Crystal & Symmetry & Theory & Result \\
\hline
AsN$_2$PV$_4$ & P$\bar{6}$m2 & MACE-MPA-0 (machine-learned potential) & Voigt–Reuss–Hill shear modulus 92.17 GPa; Young's modulus (Voigt–Reuss–Hill average) 235.8 GPa; C11 268.8 GPa; C12 95.72 GPa; C13 149.8 GPa; C33 292.8 GPa \\
beryllium copper indium sulfide Be$_2$CuInS$_4$ & I$\bar{4}$2m & DFT (PBEsol) & lowest zone-center optical phonon frequency (negative if imaginary) 109.0 cm-1; average ε$_∞$ 6.977; directionally averaged long-wavelength refractive index 2.641; optical anisotropy Δn (n$_e$ − n$_o$) 0.054 \\
VNi3Se4 & P-43m & vdW-DF-cx & average volume per atom 19.0 Å3/atom \\
Ti2CuAl & Amm2 & vdW-DF3-opt2 & average volume per atom 15.3 Å3/atom \\